First-principles data

HgNiMn2O6 (R-3)
functional: r2SCAN+U
remark: the magnetic order is undecided
largest atomic moment: 2.63 μB
magnetisation: 0.44 T
lead of parallel spins over the best other order: -35.5 meV per magnetic atom

Fe2CrWN4 (Cmcm)
functional: r2SCAN meta-GGA
largest atomic moment: 3.27 μB
magnetisation: 0.00 T
size of the spin polarisation at Fermi level: 0.00 %
lead of parallel spins over the best other order: -221.8 meV per magnetic atom

MgBeMn2Ga4Mo3O16 (P63mc)
functional: HSE06 hybrid DFT
largest atomic moment: 4.24 μB
magnetisation: 0.00 T
lead of parallel spins over the best other order: -21 meV per magnetic atom

KLiBa2Ir2O9 (P63/mmc)
functional: r2SCAN meta-GGA
remark: the magnetic order is undecided
largest atomic moment: 0.93 μB
magnetisation: 0.00 T

pyrochlore iridate Y2Ir2O7
functional: r2SCAN meta-GGA
largest atomic moment: 0.50 μB
magnetisation: 0.18 T
size of the spin polarisation at Fermi level: 88 %
lead of parallel spins over the best other order: 7 meV per magnetic atom

Rb4FeCrO8 (P21/m)
functional: r2SCAN+U
remark: the magnetic order is undecided
largest atomic moment: 1.43 μB
magnetisation: 0.09 T
lead of parallel spins over the best other order: 0.0 meV per magnetic atom

GdVO4 (I41/amd)
functional: r2SCAN meta-GGA
largest atomic moment: 6.88 μB
magnetisation: 0.00 T
lead of parallel spins over the best other order: -1 meV per magnetic atom

HfTi2O3 (P-6)
functional: r2SCAN+U
largest atomic moment: 0.70 μB
magnetisation: 0.00 T

BaNi4F12 (I4/mmm)
functional: r2SCAN meta-GGA
largest atomic moment: 1.94 μB
magnetisation: 0.00 T
lead of parallel spins over the best other order: -1.9 meV per magnetic atom

Sc3WN (Pm-3m)
functional: r2SCAN meta-GGA
largest atomic moment: 0.59 μB
magnetisation: 0.15 T
size of the spin polarisation at Fermi level: 57 %
lead of parallel spins over the best other order: 11 meV per magnetic atom

L12 FePd3 (Pm-3m)
functional: r2SCAN meta-GGA
largest atomic moment: 3.57 μB
magnetisation: 0.90 T
size of the spin polarisation at Fermi level: 48 %
lead of parallel spins over the best other order: 87 meV per magnetic atom
observed: ordered moment 2.7 μB (Cu3Au type, for Fe), saturation moment per atom 1.1 μB (Cu3Au type, atomically ordered, low temperature)

Fe5O8 (P43212)
functional: r2SCAN+U
largest atomic moment: 3.84 μB
magnetisation: 0.32 T
lead of parallel spins over the best other order: -249 meV per magnetic atom

Fe3Te (P4/nmm)
functional: DFT (PBEsol)
remark: the magnetic order is undecided
largest atomic moment: 1.61 μB
magnetisation: 0.00 T
size of the spin polarisation at Fermi level: 0.00 %

La4Ir6O19 (I23)
functional: r2SCAN meta-GGA
remark: the magnetic order is undecided
largest atomic moment: 0.62 μB
magnetisation: 0.00 T
size of the spin polarisation at Fermi level: 0.00 %
lead of parallel spins over the best other order: -5 meV per magnetic atom

TiFe3Co8Si4 (Pm-3m)
functional: r2SCAN meta-GGA
largest atomic moment: 3.11 μB
magnetisation: 1.31 T
size of the spin polarisation at Fermi level: 98 %
lead of parallel spins over the best other order: 127 meV per magnetic atom

SrLaTiMoO6 (Pc)
functional: r2SCAN+U
largest atomic moment: 1.64 μB
magnetisation: 0.00 T
lead of parallel spins over the best other order: -26 meV per magnetic atom

V2WSe3S3 (P63cm)
functional: r2SCAN+rVV10
largest atomic moment: 0.95 μB
magnetisation: 0.00 T
lead of parallel spins over the best other order: -23 meV per magnetic atom

CrVO3 (R3c)
functional: r2SCAN+U
remark: the magnetic order is undecided
largest atomic moment: 2.39 μB
magnetisation: 0.00 T
lead of parallel spins over the best other order: -29 meV per magnetic atom

Li11Ni5Ge4O17F3 (P-1)
functional: r2SCAN meta-GGA
largest atomic moment: 1.62 μB
magnetisation: 0.00 T
lead of parallel spins over the best other order: -82 meV per magnetic atom

FeNi8 (C2/m)
functional: r2SCAN meta-GGA
largest atomic moment: 3.11 μB
magnetisation: 1.06 T
size of the spin polarisation at Fermi level: 65 %
lead of parallel spins over the best other order: 49 meV per magnetic atom

L21 Co2FeGa
functional: r2SCAN meta-GGA
largest atomic moment: 2.95 μB
magnetisation: 1.32 T
size of the spin polarisation at Fermi level: 6 %
lead of parallel spins over the best other order: 149 meV per magnetic atom
observed: saturation moment per atom 1.3 μB (low temperature compared to Tc, SQUID magnetometry)

NiCr2O7 (I41/a)
functional: r2SCAN+U
remark: the magnetic order is undecided
largest atomic moment: 1.66 μB
magnetisation: 0.13 T
lead of parallel spins over the best other order: 0.0 meV per magnetic atom

Ti2O3 (Immm)
functional: r2SCAN+U
largest atomic moment: 0.64 μB
magnetisation: 0.00 T

SrRh2Sb2 (P4/nmm)
functional: r2SCAN meta-GGA
remark: the magnetic order is undecided
largest atomic moment: 0.31 μB
magnetisation: 0.00 T
size of the spin polarisation at Fermi level: 0.00 %
lead of parallel spins over the best other order: -1 meV per magnetic atom